Simulation summary

Compound; Space group; Case; Method; Remark; Result
a single Ru adatom on one layer of pseudomorphic Nb on Ta(110); -; -; transition-state theory on PBEsol with r²SCAN+rVV10's prefactor; "not checked against measurements; the added element's arrangement is assumed"; "surface-diffusion hop rate per path, lowest-barrier direction, 25 °C 1600 s⁻¹; surface-diffusion hop rate per path, lowest-barrier direction, 100 °C 100000 s⁻¹; surface-diffusion hop rate per path, lowest-barrier direction, 250 °C 1.1e+07 s⁻¹; surface-diffusion hop rate per path, lowest-barrier direction, 400 °C 1.6e+08 s⁻¹"
O monovacancy close to the am-Al2O3/beta-Ga2O3(-201) heterointerface; -; at a depth of 0.7 Å in amorphous Al2O3 from interface 2, with 2 Al and 2 Ga nearest neighbors; TASK; "one site in one model; a metastable level in HSE06; the same calculation in HSE06 missed its lab check"; ε(+1/0) above the β-Ga2O3 valence band maximum 3.10 eV
Si(100)-(2×1):Cl with one Cl per dimer atom; -; "etch step (*O)2(*SiCl)SiCl + HCl(g) → (*O)(*SiCl)SiCl2 + *OH (HCl breaking the Si-O back bond; O inserted in two of its back bonds), lateral cell size: 1.18 nm²"; rev-vdW-DF2//r²SCAN+rVV10; not checked against measurements; "adsorption energy of the pre-reaction complex (negative if exothermic) -0.16 eV; ΔE (separated reactants → product) 0.15 eV"
hexagonal Co (cobalt metal); P6_3/mmc, hexagonal; -; DFT-PBEsol; -; DOS_bulk(EF) 0.832 states/(eV atom)
an isolated pair of neutral N and W atoms; -; lowest electronic state found, the interaction energy over the bare nuclei's repulsion; scalar-relativistic r²SCAN; "not checked against measurements; lacks spin-orbit coupling, which matters here"; "screening function at r = 1.4 Å -0.000567; screening function at r = 1.5 Å -0.00103"
SiF2CH3 surface species on a CoSi2(111) slab with silicon termination; -; -; rev-vdW-DF2; this method missed its lab check; formation energy with CH4(g), SiH4(g), HF(g) and H2(g) as reference species -3.20 eV
amorphous SiO2 with 4.1 OH per nm²; -; "(2,4-dimethylpentadienyl)(ethylcyclopentadienyl)ruthenium adsorbed on a full inhibitor layer of trimethoxy(propyl)silane (bound by Si(nPr)(OMe)3 + H* → SiC5H13O2* + CH4O; 2.8 per nm²), less one molecule per cell,, 1.45 nm² cell"; optB88-vdW//r²SCAN+rVV10; "not checked against measurements; one patch of a glass that a learned potential made; the slab has a lower form"; adsorption energy for molecular (undissociated) adsorption, negative if favourable -1.24 eV
cubic diamond (carbon); -; C-C pair (C_i–C_i), charge -1, spin 1/2, about C1 symmetry, nucleus: C with 4 C at 1.50 to 1.55 Å, 2.54 Å from the atom with the most spin; r²SCAN on HSE06 geometries; in a test radical the isotropic part was over 25% off the all-electron value; "isotropic ¹³C hyperfine coupling constant 30.4 MHz; dipolar ¹³C hyperfine coupling constant T (A∥ = a_iso + 2T) 2.60 MHz"
α-aluminum(III) oxide; -; Zn dopant on an Al site (Zn_Al), lowest-energy structure taken separately for each charge; DFT-HSE06; "the supercell may bias an open shell's anisotropy; not checked against measurements"; "thermodynamic transition level ε(0/-1) relative to the valence band maximum at a hydrostatic volumetric strain of -1.5% 1.063 eV; (0/-1) charge transition level above the VBM at -2% biaxial strain in the (001) plane 1.072 eV; CTL (0/-1) from the valence band edge at -1% strain, [100] uniaxial loading, most favourable orientation 1.054 eV; CTL (0/-1) from the valence band edge at +1% strain, [100] uniaxial loading, most favourable orientation 1.006 eV"
CHCO/Ir(111) adsorption system; -; -; r²SCAN+rVV10//rev-vdW-DF2; the same calculation in rev-vdW-DF2 missed its lab check; formation energy referenced to gas-phase CH4, H2O and H2 2.55 eV
β-trisilicon tetranitride; P6_3/m, hexagonal; As dopant on a Si site (As_Si), spin state with total moment 1 μB for defect charge -4 and 0 μB for defect charge -5; DFT-HSE06; "it has rearranged away from the named sites; one charge is never the lowest (negative U); an unsure charge correction; the carrier changes its orbital on the way; such barriers missed their lab check, and real ones can be far lower"; "classical electron-capture energy barrier from the crossing of the configuration-coordinate curves, initial charge -4 0.16 eV; Marcus-theory energy barrier to electron capture, initial charge -4 0.11 eV"
a 3-layer stack of MoSi2N4 in AbBcBbA BcCaCcB CbBaBbC stacking; -; sites lettered from the bottom, anions in capitals; optB86b-vdW; not checked against measurements; "vacuum-aligned VBM (upper-side vacuum) -5.389 eV; E_CBM w.r.t. the vacuum above the top surface -3.791 eV"
silicon (space group Fd-3m) substitutionally doped with boron to 9.2×10²⁰ atoms/cm³ (1.85 atomic percent); -; neutral dopants in a periodic supercell, undoped r2SCAN lattice parameters, without SOC; DFT-r2SCAN; not checked against measurements; "change in VBM energy due to doping, with the host atom cores as reference 0.093 eV; remaining spectral weight at the top of the valence band 99 %; fraction of the valence band edge state on boron 2.5 %; CBM shift upon doping, with host-core alignment 0.077 eV; CBM spectral weight 99 %; B-projected weight of the conduction-band edge 0.7 %"
a-InGaZnO4; -; "metal with a share of the trapped electrons at interstitial H (charge -1; with two electrons trapped on metals)"; LAK on r²SCAN geometries; "such values missed their lab check; a learned potential made the glass; some sites may ionize in a larger cell; some sites aren't minima in HSE06; most sites include a lasting rearrangement of the glass; most sites are probably less stable than at charge +1"; "zinc-67 quadrupolar coupling magnitude C_Q averaged across 23 sites where the atom is zinc 23.6 MHz; lowest absolute value of C_Q(⁶⁷Zn) across 23 Zn-occupied sites 13.1 MHz; largest absolute ⁶⁷Zn NQCC (C_Q) of 23 sites with Zn in that position 48.3 MHz; 1σ spread in the magnitude of C_Q(⁶⁷Zn) across 23 Zn sites 8.8 MHz; size of the quadrupole coupling C_Q of ⁶⁷Zn (mean over the 19 sites where it's bonded to 3 O) 23.7 MHz; size of the quadrupole coupling C_Q of ⁶⁷Zn (mean over the 3 sites where it's bonded to 4 O) 16.6 MHz"
zinc-blende boron monoarsenide; -; C interstitial (C_i), charge state +1, 1 unpaired electron, free-carrier scattering neglected, defect concentration 1 × 10²⁰ cm⁻³; r²SCAN + T-matrix and Boltzmann transport; "this method missed its lab check on dopants that give free carriers; leaves out scattering by the defect's spin or reorientation"; "mean defect-induced phonon scattering rate at 1.5 THz 0.70 ns⁻¹; mean defect-induced phonon scattering rate at 2 THz 2.9 ns⁻¹; mean defect-induced phonon scattering rate at 3 THz 36 ns⁻¹; mean defect-induced phonon scattering rate at 4 THz 93 ns⁻¹; mean defect-induced phonon scattering rate at 6 THz 45 ns⁻¹; mean defect-induced phonon scattering rate at 8 THz 32 ns⁻¹"
gaseous BBr2(SH)⁺; -; doublet, cation of: dibromo(sulfanyl)borane; ωB97X-D3(BJ); -; "net Hirshfeld charge on the B atom 0.14 e; lowest Br Hirshfeld atomic charge 0.16 e; most positive Hirshfeld charge on a single Br atom 0.22 e; Hirshfeld charge of the sulfanyl group 0.48 e; Hirshfeld Nα − Nβ for the B atom 0.02; minimum Br atomic spin population (Hirshfeld) 0.00"